First-principles data

Formula & Symmetry & Method & Remark & Frequency of the lowest Γ-point optical mode (negative values denote imaginary frequencies) [cm⁻¹] \\
\hline
InCu3O2 & R-3m & SevenNet-0 (machine-learned potential) & doubtful: it relaxed to a cell whose proportions differ from the given one's by over 8% & 81.20 \\
TiHfCN & P4/mmm & PET-OMat-S (machine-learned potential) & - & 224.8 \\
TiWGe$_{2}$Si$_{2}$ & F222 & SevenNet-0 (machine-learned potential) & - & 80.99 \\
titanium platinum silicide TiPtSi$_{2}$ & Pmn2$_{1}$ & PET-MAD-S 1.6 (machine-learned potential) & - & 85.34 \\